[DD-r2SCAN] m-hafnium oxide, pair made of the hydrogen interstitial and the hydrogen interstitial (H_{i}–H_{i}), μ_tot(q = +1) = 1 μB, μ_tot(q = 0) = 0 μB, q = 0 in a metastable atomic configuration (remark: one charge is never the lowest (negative U); a lower electronic state was found; such barriers missed their lab check, and real ones can be far lower): classical capture barrier from the configuration-coordinate curves (electron capture at charge +1) = 0.00 eV, Marcus capture barrier (electron capture at charge +1) = 0.01 eV
[HSE06] non-crystalline Al2O3 layer over a non-crystalline InGaZnO4 underlayer, added N atom (bonded to 3 Al at 1.82 to 2.00 Å and 1 In at 2.16 Å; 2.6 Å into the amorphous Al2O3 from the interface) at an O vacancy with added N (charge -1; 2.6 Å into the amorphous Al2O3 from the interface) in a stack (remark: one small model of the interface; includes a wider rearrangement of the stack): intrinsic-atomic-orbital (IAO) charge of N (ground state) = -1.10 e
[r²SCAN] amorphous phase of InGaZnO4 (3 K/ps quench), O atom (bonded to 1 In, 1 Ga and 1 Zn; 2.03 Å from the defect) at interstitial H (charge +1; as a hydroxyl; nearest metals Zn at 2.4 Å, Zn at 2.5 Å, In at 2.7 Å, Ga at 2.7 Å and Zn at 2.8 Å) (remark: not checked against measurements; a learned potential made the glass; includes a lasting rearrangement of the glass; without the cell's charged background, about 0.2 eV higher per unit of positive charge; with the core hole its sign may differ): initial-state O 1s binding-energy shift (relative to its element's mean in the defect-free film) = 0.10 eV, initial-state O 1s binding-energy shift (relative to the same atom without the defect) = 0.04 eV
[RPBE//r2SCAN+rVV10] hydroxylated α-cristobalite SiO2(101) with 4.9 single silanols per nm², reaction O-H* + SiMe3(NMe2) + MeNH2 → O-SiMe3* + HNMe2 + MeNH2 (first ligand exchange), A = 1.63 nm² per surface cell (remark: not checked against measurements): co-adsorption energy of both molecules before reaction (negative if bound) = -0.24 eV, reaction energy (from the separated reactants to the separated products) = -0.63 eV, reaction energy (from the separated reactants to the separated products, at the best site found) = -0.68 eV, reaction energy (from the separated reactants to the adsorbed products, before desorption) = -0.38 eV, desorption energy of both gaseous products = -0.25 eV
[r2SCAN+rVV10] otherwise H-passivated Si(111) surface, reaction SiH3CH3(g) → SiH3* + CH3* (dissociative adsorption) at two neighbouring top atoms (bare Si and bare Si), A = 1.15 nm² per surface cell: zero-point correction to the activation barrier (from the adsorbed state) = -0.01 eV, zero-point correction to the transition-state energy (relative to the separated reactants) = 0.00 eV, zero-point correction to the adsorption energy before reaction = 0.01 eV, zero-point correction to the reaction energy (from the separated reactants to the product) = 0.03 eV
[harmonic transition-state theory on RPBE//rev-vdW-DF2] F atom transfer from adsorbed SiHF3 to the Si-terminated (112) surface of tetragonal WSi2, leaving SiHF2*: log10 of the forward rate constant in s⁻¹ (200 °C) = 0.6, log10 of the forward rate constant in s⁻¹ (300 °C) = 2.5, log10 of the forward rate constant in s⁻¹ (400 °C) = 3.8, log10 of the backward rate constant in s⁻¹ (300 °C, per site at unit coverages) = -4.6, log10 of the reaction probability per collision from the gas (300 °C) = -13.7
[r²SCAN] amorphous In-Ga-Zn oxide (In:Ga:Zn = 2:1:3), metal with a share of the trapped electrons at an O vacancy holding one H (charge -1; with two electrons trapped on metals) (remark: such values missed their lab check, which had only other elements; a learned potential made the glass; some sites may ionize in a larger cell; some sites include a lasting rearrangement of the glass; most sites are probably less stable than at charge +1): size of the quadrupole coupling C_Q of ¹¹⁵In (mean over 8 sites where that is In) = 346 MHz, size of the quadrupole coupling C_Q of ¹¹⁵In (lowest of 8 sites where that is In) = 220 MHz, size of the quadrupole coupling C_Q of ¹¹⁵In (highest of 8 sites where that is In) = 564 MHz, scatter (1σ) of the size of the quadrupole coupling C_Q of ¹¹⁵In (over 8 sites where that is In) = 121 MHz
[LAK + Boltzmann transport with a constant mean free path] CrB-type niobium monoboride (Cmcm), at the r2SCAN equilibrium geometry, lattice constants ordered c < a < b (remark: the same calculation in r2SCAN missed its lab check): ordinary weak-field Hall coefficient at 295 K (negative if electron-like) (field along a) = -5.40 ×10⁻¹⁰ m³/C, ordinary weak-field Hall coefficient at 295 K (negative if electron-like) (field along b) = -4.04 ×10⁻¹⁰ m³/C, ordinary weak-field Hall coefficient at 295 K (negative if electron-like) (field along c) = -8.52 ×10⁻¹⁰ m³/C, ordinary weak-field Hall coefficient at 295 K (negative if electron-like) (averaged over directions) = -5.98 ×10⁻¹⁰ m³/C
[ωB97M-V/SMD//B3LYP-D4] first transition state in the aqueous cleavage of the Si-N bond of Si(OH)3-N(SiH3)2 (a cluster model of silicon nitride) by water (helped by H2PO4⁻), 3 further explicit waters, etchant at 1 mol/L, associative path; at this point: Si-O forms: Si-N Wiberg bond order (bond to the leaving group) = 0.47, intrinsic atomic orbital charge on the central Si = 1.86 e, intrinsic atomic orbital charge on the leaving N = -1.11 e, Si-O Wiberg bond order (forming bond) = 0.21
[r2SCAN+rVV10] amorphous silicon nitride with excess silicon and 13 at.% incorporated H (SiN:H, simulated as Si52N56H16), reaction Si-N + HF → Si-F + H-N of one molecule with one Si-N bond, one scissile bond of 1.85 Å selected for a low-lying transition state, with 4 N around the target Si and 3 Si around the leaving N, whose other bonds are at 110° and 131° to it (remark: this method missed its lab check on reaction energies; the glass is a bond-switching model; the molecule splits at another bond first): free energy of reaction (each gas at 1 bar, 25 °C) = -1.12 eV, free energy of reaction (each gas at 1 bar, 400 °C) = -0.52 eV, free energy of reaction (each gas at 1 bar, 900 °C) = 0.25 eV
[PBEsol] Nb vacancy on Al-terminated D022 Al3Nb(110), bulk-truncated surface, most stable termination (remark: the same calculation in r2SCAN missed its lab check on pure metals' adatoms; a lower path may exist): migration barrier (along [-110]) = 4.52 eV, activation energy of diffusion, formation plus migration (along [-110], stoichiometric crystal at 300 °C) = 6.73 eV, migration barrier (across [-110]) = 4.52 eV, activation energy of diffusion, formation plus migration (across [-110], stoichiometric crystal at 300 °C) = 6.73 eV
[r2SCAN+rVV10] SiHCl3 adsorbed on Ge(100)-(2×1), with one Cl on each dimer atom, coverage 0.78 per nm², intact: shortest nonbonded distance from adsorbate Cl to surface Cl = 3.70 Å, largest change in Si-Cl bond length on adsorption = 0.003 Å, largest change in Si-H bond length on adsorption = -0.003 Å